{"formula": "Al4N3P", "sg": "P-43m", "case": "at 16 GPa", "xc": "PET-OMat-S (machine-learned potential)", "cell volume per atom [Å^3/atom]": 11.7}
{"formula": "RbKCaSnO4", "sg": "P2/m", "case": "ε_biax = +3% in the (001) plane", "xc": "r2SCAN meta-GGA", "cell volume per atom [Å^3/atom]": 16.0}
{"formula": "antiperovskite Sr3SnO", "xc": "r2SCAN meta-GGA", "cell volume per atom [Å^3/atom]": 27.3}
{"formula": "Cs2AgRhCl6", "sg": "Fm-3m", "xc": "PBEsol0", "cell volume per atom [Å^3/atom]": 25.3}